When the band of the bend of OH bonded to Si (mixed with the Si-O stretch of OH bonded to Si; motion of the slab's own bonds; 3 modes per cell) at the reacting site before the step O-HfBr3* + H2O → O-HfBr2(OH)* + HBr (earlier: HfBr4 binds at O-H and loses Br as HBr) on (101) surface of α-cristobalite SiO₂ with 4.9 Q³ silanols/nm² (1.6 nm² cell) is calculated with GGA-PBEsol (remark: not checked against measurements; less sure, as it couples to atoms that were held), the infrared intensity I⊥ (per cell, field perpendicular to the surface plane) is 170 km/mol.

When randomly placed W atoms on Cu sites in cubic Cu (Fm3̄m, No. 225) (5.8 per 100 lattice sites) is calculated with r²SCAN on PBEsol geometries, the approximate Cu share of the projected DOS at the Fermi level is 74 % and the approximate W share of the projected DOS at the Fermi level is 26 %.

When an Os atom occupying an In lattice site in bixbyite In₂O₃ (Ia3̄, No. 206) (charge +2, spin 3/2, on the In site with 6 O at a mean 2.18 Å, about S6 symmetry, nucleus: In with 6 O at 2.11 to 2.24 Å, 3.86 Å from the atom with the most spin, mean of 6 alike) is calculated with PBEsol on HSE06 geometries, the NQCC of ¹¹⁵In is -133 MHz and the net unpaired spin inside the atomic Voronoi polyhedron is 0.003 electrons.

When gaseous InHMeCl (name: chlorohydrido(methyl)indium) is calculated with binary-encounter-Bethe (BEB) theory on G0W0 levels//ωB97X-D3(BJ) (remark: this method missed its lab check), the peak value of the total electron ionisation cross-section Q_ion is 11.5 Å².

We ran r²SCAN with semicore states on a Zn atom (bonded to 4 O at 1.88 to 1.97 Å) in amorphous oxide of In and Zn in the atomic ratio 1:1 (defect-free, quenched sample 7) (remark: such values missed their lab check; a learned potential made the glass) and found that its ⁶⁷Zn quadrupole coupling constant (C_Q) is 22.5 MHz.

We ran rev-vdW-DF2//r²SCAN+rVV10 on SiH2(NEt2)2 adsorbed on Ge(100)-(2×1), with one Cl on each dimer atom (coverage 0.39 per nm², intact) (remark: not checked against measurements) and found that its adsorption energy (negative if bound) is -0.47 eV.

When Ag in an interstitial position in cubic CaF₂ (Fm3̄m, No. 225) is calculated with r²SCAN with HSE06 band edges (remark: a lower state may be missing; less sure for a partly filled d or f shell; an unsure finite-size correction; the carriers may be the host's own; a charge may not be stable; the host's gap may be too narrow), the (+2/+1) charge transition level above the VBM is 1.57 eV and the (+2/+1) charge transition level below the CBM is 7.88 eV.

We ran RPBE//r²SCAN+rVV10 on the etch step (*N)SiF3 + Cl2(g) → *NCl + SiClF3(g) (Cl2 breaking the last Si-N back bond; once the site has reacted with 2 HF; the site also has a dative bond) on β-Si₃N₄(0001) with surface group densities of 6.0 nm⁻² for NH₂ and 6.0 nm⁻² for NH (1.50 nm² cell) (remark: not checked against measurements; other bonds change too; the by-product is still bonded; the reference surface relaxed to a lower form) and found that its final-state energy relative to the separated reactants (products still adsorbed) is 0.19 eV and its energy required to desorb the volatile reaction product is -0.39 eV.

When the reaction Ni(CH3CH(CH3)NCHCHNC(CH3)CH3)* → Ni* + CH3CH(CH3)NCHCHNC(CH3)CH3* on Ni/Si-terminated NiSi(010) (axes b < a < c) is calculated with optB88-vdW//rev-vdW-DF2 (remark: the same calculation in rev-vdW-DF2 missed its lab check; only an estimate, as no saddle converged), the energy barrier for the surface reaction from the adsorbed initial state is 1.00 eV.

We ran HSE06 on r²SCAN+rVV10 geometries on polar orthorhombic (Pca21) HfO₂ with Gd on 6.25% of the cation sites and compensating vacancies on 1.56% of the O sites ((001) film at -1% biaxial strain, one quasi-random Hf30Gd2O63 cell, uniform polarization reversal with oxygen crossing the cation planes, through Pbcm) (remark: not checked against measurements) and found that its energy barrier to polarisation reversal, ΔEb is 181.6 meV per formula unit.

When the removal of one surface atom as WO2Br2(g) on initially clean m-WO₃(001) after O → 2 Br exchange at 2.8 O sites per nm² (1.08 nm² cell) is calculated with RPBE//r²SCAN+rVV10 (remark: not checked against measurements; an upper bound), the removal energy at the easiest site found, with any ligands taken from the surface is 0.45 eV.

When a SiH₄ surface species on the silicon termination of C54-TiSi₂(111) with CH₃ preadsorbed at an areal density of 10.3 nm⁻² (1.36 nm² cell) is calculated with r²SCAN+rVV10//rev-vdW-DF2 (remark: the same calculation in rev-vdW-DF2 missed its lab check on clean surfaces; the surface itself rearranges; the layer has a lower arrangement that the search missed; may include a further rebuilding of the surface), the adsorption energy E_ads (negative = bound) is -0.22 eV.